With DFT-PBEsol, we obtain for NiB4 in R-3m, No. 166 (+2% equibiaxial strain in (0001)) a lowest zone-center optical phonon frequency (negative if imaginary) of 276.8 cm-1.